[r2SCAN meta-GGA] Al2Co3Mn(10-11) surface (No. 164), a half layer of Mn2Al termination above 3 Co: mean in-plane tensile surface stress = 0.3 N/m
[r2SCAN meta-GGA] Si-III(211) surface, a half layer of Si termination above Si: mean in-plane tensile surface stress = 1.5 N/m
[r2SCAN meta-GGA] ReNiBa2O6(111) surface (No. 225), a half layer of Ni termination above BaO3: mean in-plane tensile surface stress = -0.8 N/m
[r2SCAN meta-GGA] Ta2Hf2C3(201) surface (No. 12), Hf termination above C: mean in-plane tensile surface stress = 3.4 N/m
[r2SCAN meta-GGA] HfY3N4(110) surface (No. 65), a half layer of Y termination above 2 N: mean in-plane tensile surface stress = 0.3 N/m
[r2SCAN+rVV10] CeK3P2S8(12-1) surface (No. 14), K4S2 termination above K2Ce2S10: mean in-plane tensile surface stress = 0.1 N/m
[r2SCAN meta-GGA] IrCo3Sc2(0001) surface (No. 166), a half layer of Ir termination above Sc: mean in-plane tensile surface stress = 2.7 N/m
[r2SCAN meta-GGA] SnRh2(100) surface (No. 62), Rh termination above Rh: mean in-plane tensile surface stress = 1.4 N/m
[r2SCAN+rVV10] C6H4CuN5(122) surface (No. 2), CuN termination above N: mean in-plane tensile surface stress = -0.1 N/m
[r2SCAN meta-GGA] Ir7Sc4Si6(211) surface (No. 229), a half layer of Sc termination above Si: mean in-plane tensile surface stress = 1.5 N/m
[r2SCAN+rVV10] RuY6I10(010) surface (No. 2), I termination above I and YI: mean in-plane tensile surface stress = 0.0 N/m
[r2SCAN+rVV10] PbSnS3 (Pnma), (001) surface, ending in S over Pb: mean in-plane tensile surface stress = 0.0 N/m
[r2SCAN meta-GGA] PbFCl-type NdSF(001) surface, S termination above Nd (remark: 4f levels left out): mean in-plane tensile surface stress = 2.9 N/m
[r2SCAN meta-GGA] L12 SnNi3(110) surface, a half layer of Ni termination above NiSn: mean in-plane tensile surface stress = 1.6 N/m
[r2SCAN meta-GGA] PtCu4 (I4/m), (110) surface, ending in Cu over Cu and Pt: mean in-plane tensile surface stress = 1.2 N/m
[r2SCAN meta-GGA] Rh3NiV2(131) surface (No. 65), Rh3NiV2 termination above Rh3NiV2: mean in-plane tensile surface stress = 1.8 N/m
[r2SCAN meta-GGA] Sn8Fe7(100) surface (No. 10), a half layer of Fe termination above Sn: mean in-plane tensile surface stress = 0.8 N/m
[r2SCAN meta-GGA] MgB(10-11) surface (No. 166), Mg termination above B: mean in-plane tensile surface stress = 0.8 N/m
[r2SCAN meta-GGA] AuCuSe4(10-1) surface (No. 11), Se termination above 2 Se: mean in-plane tensile surface stress = -0.1 N/m
[r2SCAN+rVV10] ordered In2Se2.5S0.5(100) surface (No. 12), InSe termination above Se: mean in-plane tensile surface stress = 0.1 N/m
[r2SCAN+rVV10] Bi3S4(40-1) surface (No. 12), a half layer of Bi termination above S: mean in-plane tensile surface stress = 0.6 N/m
[r2SCAN meta-GGA] Mo5Ge3(100) surface (No. 140), Mo termination above Ge: mean in-plane tensile surface stress = 2.2 N/m
[r2SCAN meta-GGA] Mo2Cr3C2 (C2/m), (001) surface, ending in half a plane of Cr over Mo: mean in-plane tensile surface stress = 0.7 N/m
[r2SCAN meta-GGA] Hf2BaO5(001) surface (No. 12), a half layer of Ba termination above O: mean in-plane tensile surface stress = 2.1 N/m